LDA predicts that anatase-type TiO2 doped with 2 Ti-site Ta and 2 O-site N per 8 formula units (lowest arrangement found, stress-free, space group P2221, the ideal anatase cell's axes a ≤ b) (remark: the same calculation in r2SCAN+rVV10 missed its lab check) has a soft-mode frequency ωs in the a direction of 234 cm-1, a soft-mode frequency (E ∥ b) of 234 cm-1, a soft-mode frequency along the c axis of 344 cm-1, a proportion of the ionic dielectric response along a arising from the soft phonon of 0.32, a soft-mode share of the b-axis lattice permittivity of 0.32 and a fractional soft-mode contribution to ε_ion along c of 0.59. r2SCAN on HSE06 geometries predicts that the vacancy–B complex (V_C–B_Si) in 4H-SiC (4H polytype, charge 0, spin 1/2, on the hexagonal site of C and the quasi-cubic site of Si, about Cs symmetry, nucleus: C with 4 Si at 1.88 to 1.89 Å, 4.83 Å from the atom with the most spin, mean of 2 alike) (remark: in a test radical the isotropic part was over 25% off the all-electron value) has an A_iso(¹³C) of 29.2 MHz and an axial component b of the carbon-13 hyperfine tensor (A∥ = a + 2b) of 2.88 MHz. HSE06 gives the F_O defect in a-In-Ga-Zn-O with a cation ratio of In:Ga:Zn = 2:1:1 (at an O site originally bonded to Zn at 1.99 Å, Zn at 2.02 Å, In at 2.15 Å, In at 2.17 Å, Fermi level at the conduction band minimum, against ½F2 and ½O2) (remark: a learned potential made the glass; not checked against measurements; one site in one model; includes a lasting rearrangement of the glass) a formation energy at charge -1 of -0.31 eV. LDA predicts that tetragonal P42/nmc Hf0.5Zr0.5O2 with Dy substituting 6.25% of the cation sites and charge-compensating vacancies on 1.56% of the O sites (stress-free, one quasi-random Hf15Zr15Dy2O63 cell) (remark: not checked against measurements) has an orientationally averaged ε∞ of 5.35.